{"formula": "formerly bare GaN(10-10) after exchanging 6.1 N per nm² for F at 3 F per N", "case": "lateral cell area of 0.99 nm²", "xc": "r2SCAN+rVV10", "remark": "a rebuilt layer, which a real surface needn't reach", "highest occupied state of the slab's upper half relative to the vacuum level [eV]": -8.15, "vacuum-referenced CBM projected on the upper half of the slab [eV]": -5.56}